Ba4I4Rh (C2/m, no. 12) by r2SCAN+rVV10 => reflectance (450 nm) 19 %, reflectance (550 nm) 23 %, reflectance (633 nm) 23 %, reflectance (650 nm) 22 %
YScMgAl (F-43m) by r2SCAN => reflectance (450 nm) 54 %, reflectance (550 nm) 55 %, reflectance (633 nm) 59 %, reflectance (650 nm) 59 %
CdHgSTe (R3m, no. 160) by r2SCAN+rVV10 => reflectance (450 nm) 32 %, reflectance (550 nm) 31 %, reflectance (633 nm) 29 %, reflectance (650 nm) 29 %
PdSc6Zn5 (Cmmm, no. 65) by r2SCAN => reflectance (450 nm) 43 %, reflectance (550 nm) 46 %, reflectance (633 nm) 48 %, reflectance (650 nm) 48 %
Pu2C3-type C3Y2 by r2SCAN => reflectance (450 nm) 27 %, reflectance (550 nm) 63 %, reflectance (633 nm) 67 %, reflectance (650 nm) 69 %
AsHf4Ni2Sb (Pm, no. 6) by r2SCAN => reflectance (450 nm) 41 %, reflectance (550 nm) 41 %, reflectance (633 nm) 45 %, reflectance (650 nm) 45 %
Ti2Cu4Zn (Immm) by r2SCAN => reflectance (450 nm) 55 %, reflectance (550 nm) 61 %, reflectance (633 nm) 62 %, reflectance (650 nm) 62 %
Al5Ge5V2 (Cmcm, no. 63) by r2SCAN => reflectance (450 nm) 58 %, reflectance (550 nm) 57 %, reflectance (633 nm) 55 %, reflectance (650 nm) 54 %